PdAgPb2Bi2 (F222) was studied in r²SCAN, where its density equals 11.47 g cm⁻³, its energy relative to competing phases equals 70 meV atom⁻¹, its cohesive energy of the solid equals 2.91 eV atom⁻¹ and its density of states at the Fermi level equals 0.44 per eV per atom.